| Formula | Symmetry | System | experimental value | Method | Remark | Result |
|---|---|---|---|---|---|---|
| osmium(VI) oxide (OsO3) | Pm-3m, cubic | - | - | PET-MAD-S 1.6 (machine-learned potential) | - | longitudinal speed of sound in a polycrystal 7.354 km/s; transverse speed of sound in a polycrystal 4.122 km/s; elastic Debye temperature 581.0 K |
| Sr2MgWO6 | I4/m | +0.8% uniaxial strain along [001] | - | DFT-PBEsol | - | volume 12.3 Å³/atom |
| AlB5Sb6 | P-62m, hexagonal | - | - | rVV10 | - | volume 25.7 Å³/atom |
| ferroelectric lithium metaniobate | R3c, rhombohedral | - | formation enthalpy = -1338 kJ/mol | DFT-r2SCAN | doubtful: it includes the strain energy of another functional's geometry | formation energy -2.72 eV/atom |